[PET-MAD-S 1.6+D3(BJ) (machine-learned potential)] Na2HI in P4/mmm: elastic constant C44 = 7.36 GPa, Poisson's ratio (Hill average) = 0.253, longitudinal speed of sound in a polycrystal = 3.681 km/s, transverse speed of sound in a polycrystal = 2.117 km/s, elastic Debye temperature = 234.4 K